First-principles data

formula; symmetry; functional; remark; energy of mixing from V3Ge and V3As in the Pm-3n structure [meV/atom]
V12Ge3As; Fm-3; DFT-LDA; doubtful: it includes the strain energy of another functional's geometry; -0.721